Within r2SCAN, MnPS3 in C2/m is found to have a mass per unit volume of 2.81 g/cm^3, a decomposition energy (negative if stable) of -80 meV/atom and an E_coh of 3.76 eV per atom.
Within r2SCAN, KMn2AsS in Cmcm is found to have a mass per unit volume of 3.69 g/cm^3 and an E_coh of 3.57 eV per atom.